At the PET-OMAD-S (machine-learned potential) level, ZrSrO2S (space group P4mm) shows a V/N of 18 Å^3/atom.
At the GW (G0W0@r2SCAN) level, BiYO2I2 (space group P4mm) shows a computed E_gap of 3.2 eV.